ordered Hf0.5Ti0.5VSeTe3 (space group P1), in the HfTiZr2Se2Te6 lattice by rVV10 -> net spin moment 0.24 μB/atom